DFT results

compound	symmetry	case	functional	remark	result	experimental value
AsSbSe2Te	-	2D form, bilayer, 180° twist, Se on top of Te	PBEsol+D3(BJ)	doubtful	IP 5.26 eV	-
Hf2TiCrN4	P-3m1	SL with (m, n) = (1, 1)	PET-OMat-S (machine-learned potential)	-	volume 10.9 Å³ per atom	-
AlInB2N4	P3m1	2 + 2 superlattice	DFT-PBEsol	-	volume 9.2 Å³ per atom	-
C15 HfNi2	Fd-3m	-	optB88-vdW	-	average DOS within approximately ±0.4 eV of the Fermi level 0.798 states/eV per atom	-
InGaSe2	-	2D form, bilayer, parallel stacking, Se over In	r2SCAN+D3(BJ)	doubtful	electron affinity 4.65 eV	-
cobalt(II) chloride (CoCl2)	-	2D form, bilayer, parallel stacking, Cl over Co	DFT-PBEsol	-	largest on-site spin moment 2.442 Bohr magnetons	-
MgFeS2O8	C2/m	SL with (m, n) = (1, 1)	PBEsol+U	-	largest on-site spin moment 3.736 Bohr magnetons	-
WSeTe	-	2D form, double layer, 180° relative rotation, Se facing a hollow of the other layer	vdW-DF-cx	doubtful	electron affinity 3.45 eV	-
AlGaN2	P3m1	SL with (m, n) = (2, 2)	DFT-PBE	-	CBM effective mass 0.23 m₀	-
CoPtNi2Cu2	P3m1	SL with (m, n) = (2, 2)	DFT-PBEsol	-	volume 11.7 Å³ per atom	-
CuAgIn5Sn	P4mm	1 + 1 superlattice	DFT-PBEsol	-	volume 21.9 Å³ per atom	-
magnesium chloride (MgCl2)	-	2D form, bilayer, 0° twist, Cl over deeper-lying Cl	HSEsol	-	computed minimum direct energy gap 7.224 eV	-
NaAgIn2Se4	I-4	1 + 1 superlattice	DFT (r2SCAN)	-	enthalpy of formation -0.76 eV/atom	-
potassium hexabromoselenate (K2SeBr6)	Fm-3m	-	DFT (r2SCAN)	-	cell length a 10.49 Å; density ρ 3.661 g/cm^3; mean distance to the closest neighbouring atom 2.830 Å; average distance from Br to the nearest atom 2.578 Å	a = 10.38 Å (K2PtCl6 type (J1_1))
AlGaNP	Pm	SL with (m, n) = (2, 2)	DFT-PBE	-	enthalpy of formation -0.41 eV/atom	-
siderite (FeCO3)	R-3c	-	WC	-	average DOS within approximately ±0.4 eV of the Fermi level 0.626 states/eV per atom; spin polarisation in the vicinity of the Fermi level -99.99 %; largest on-site spin moment 3.389 Bohr magnetons	ordered moment 5 μB (calcite type, for Fe, neutron diffraction)